First-principles data

compound  space group  theory  result
Al5Ni  #123  r2SCAN  mean Bader basin volume (Ni) 19.0 Å³; mean Bader basin volume (Al) 13.7 Å³
ScInF6  R-3  r2SCAN  mean Bader basin volume (Sc) 8.1 Å³; mean Bader basin volume (In) 11.1 Å³; mean Bader basin volume (F) 16.4 Å³